Sr5CaO6 in C2/m, P atom occupying an O lattice site (P_{O}) (site 2 of 2), site fraction 1/24 | DFT-HSE06 | lattice parameter a 6.316 Å | lattice constant b 10.90 Å | unit-cell parameter c 6.309 Å | doped-site bond distance d_avg, averaged over the 6 nearest neighbours 2.795 Å | ΔV/V (per-atom volumes) 3.003 %
Ag2CdSiSe4 in I-42m | DFT-r2SCAN | lattice parameter a 5.840 Å | unit-cell parameter c 12.07 Å
Sr2LuBiO6 in C2/m | DFT-r2SCAN | lattice parameter a 10.18 Å | lattice constant b 5.908 Å | unit-cell parameter c 5.930 Å
Au3In3Sn2, (110) film, about 10 Å thick ({110} on the underlying tetragonal axes) | DFT-PBEsol | lattice parameter a 4.744 Å | lattice constant b 15.87 Å | mean nearest-neighbor separation 2.938 Å | thickness excluding van der Waals radii 7.820 Å